ZnPSe2S (space group P-1)
functional: GW (G0W0 from r2SCAN)
theoretical bandgap: 2.8 eV

ordered Mg0.25Zn0.75O (space group P3m1), uniaxially strained by +1.5% along [0001]
functional: DFT-PBEsol
strain energy: 0.880 meV atom⁻¹
σ (uniaxial, tension positive): 2.035 GPa

SnPb3SSe3 (space group Cm)
functional: DFT-PBEsol
formation energy per atom: -0.5 eV atom⁻¹

InPdPt (space group C2/m), +5.4% [010]/[001] shear strain
functional: v2-sregTM
density of states within about 0.2 eV of the Fermi energy: 0.331 states/eV per atom

AlPO4 (space group P2_1), (001) in-plane biaxial strain of -1.2%
functional: DFT-HSE06
theoretical lowest direct bandgap: 7.403 eV
strain energy: 0.464 meV atom⁻¹
mean biaxial stress (tension positive): -0.365 GPa

PbLi2Cl4 (space group C2/m)
functional: DFT-PBEsol
CBM effective mass: 0.58 mₑ

NiRu2W (space group P4/mmm), +2% uniaxial deformation along [001], cell otherwise fixed
functional: optB86b-vdW
theoretical bandgap: 0.0 eV

ordered Hf0.5Zr0.5TiAs (space group I4mm), at p = 10 GPa
functional: DFT-r2SCAN
density of states within about 0.2 eV of the Fermi energy: 0.433 states/eV per atom

Sr3Sc2O5S (space group P4/mmm), +1.5% biaxial strain in the (001) plane
functional: DFT-PBEsol
lowest Γ-point phonon frequency excluding acoustic modes (imaginary reported as negative): -43.17 cm⁻¹
ε∞ (isotropic average): 4.665
n_avg (long-wavelength limit, mean over directions): 2.160
optical birefringence (extraordinary minus ordinary): -0.013

In3ZrHf2 (space group Cmmm)
functional: OFR2
atomic volume: 21 Å³ per atom

V3S2 (space group I4/mmm)
functional: DFT-r2SCAN
remark: doubtful: it includes the strain energy of another functional's geometry
formation energy per atom: -0.8 eV atom⁻¹

Pt3CoO6 (space group Cmmm), at p = 4 GPa
functional: r2SCANh
remark: not the ground state
magnetic moment per atom: 0.3 Bohr magnetons per atom

Ir3HfSc2 (space group P2/m)
functional: DFT-PBEsol
atomic volume: 17 Å³ per atom

CrWPt8Pd2 (space group Fmmm)
functional: DFT-r2SCAN
formation energy per atom: -0.2 eV atom⁻¹

Rh2MgYGe2 (space group P-3m1)
functional: DFT-r2SCAN
density of states within about 0.2 eV of the Fermi energy: 0.406 states/eV per atom
Drude plasma energy ħω_p averaged over directions: 4.870 eV
basal-plane Drude plasma energy ħω_p: 5.148 eV
c-axis Drude plasma frequency: 4.259 eV
direction-averaged ρλ: 12.99 10⁻¹⁶ Ω m²
bulk resistivity × MFP, basal plane: 11.95 10⁻¹⁶ Ω m²

RhLiNa2Cl6 (space group R3), uniaxially strained by +1.6% along [0001]
functional: optB88-vdW
theoretical bandgap: 1.9 eV